We ran ωB97X-D3(BJ) on the gas-phase formation of Sn(OH)3Cl and HCl from Sn(OH)2Cl2 and H2O by protonolysis and found that its Sn-Cl distance (reacting bond in the first reactant) is 2.29 Å, its Sn-Cl Mayer bond order (reacting bond in the first reactant) is 1.01, its Hirshfeld charge on the Sn in the first reactant is 0.70 e, its H-O distance (reacting bond in the second reactant) is 0.96 Å and its H-O Mayer bond order (reacting bond in the second reactant) is 1.00.

When the gas-phase insertion pathway from SnCl2 + GeH2 to Sn(GeH2Cl)Cl is calculated with ωB97X-D3(BJ), the Sn-Cl distance (reacting bond in the first reactant) is 2.35 Å, the Sn-Cl Mayer bond order (reacting bond in the first reactant) is 1.01 and the Hirshfeld charge on the Sn in the first reactant is 0.49 e.

We ran ωB97X-D3(BJ) on the gas-phase ligand exchange Sn(CH3)4 + SiCl(CH3)3 → Sn(CH3)3Cl + Si(CH3)4 and found that its Sn-Cl distance (new bond in the first product) is 2.35 Å, its Sn-Cl Mayer bond order (new bond in the first product) is 0.91, its Hirshfeld charge on the Sn in the first product is 0.54 e, its Si-C distance (new bond in the second product) is 1.88 Å, its Si-C Mayer bond order (new bond in the second product) is 1.12 and its Hirshfeld charge on the Si in the second product is 0.39 e.

When the TS of the protolysis SnHCl(g) + H2(g) → SnH2(g) + HCl(g) (on the singlet potential energy surface) is calculated with ωB97X-D3(BJ), the Sn-Cl distance (breaking bond) is 2.74 Å, the Sn-Cl Mayer bond order (breaking bond) is 0.44, the H-H distance (breaking bond) is 1.21 Å, the H-H Mayer bond order (breaking bond) is 0.26, the Sn-H distance (forming bond) is 1.88 Å and the Sn-H Mayer bond order (forming bond) is 0.64.